Computed values

α-cristobalite SiO2(101) with 4.9 single silanols per nm², reaction O-SiHCl2* + N2O → O-SiCl2(OH)* + N2 (oxidant's insertion; following O-H* + SiHCl3 → O-SiHCl2* + HCl; the grafted Si is bonded to one O of the surface), 1.63 nm² cell
functional: rev-vdW-DF2//r2SCAN+rVV10
remark: not checked against measurements
barrier height ΔE‡ referenced to the adsorbed reactant state: 1.91 eV
ΔE‡ relative to separated reactants: 1.68 eV
activation barrier for the reverse reaction, starting from the adsorbed products: 5.31 eV
overall ΔE‡ including the desorption step (greatest rise from any state to any that follows it): 1.91 eV

amorphous HfO2 with 6.7 OH/nm², band of the Hf-O stretch of OH bonded to two Hf (one mode per cell) at the reacting site after the step O-H* + HfCl4 → O-HfCl3* + HCl, 1.2 nm² cell
functional: DFT-PBEsol
remark: one small patch, and a learned potential made the glass; the product may have lower forms
avg. bond length (stretching bonds): 2.097 Å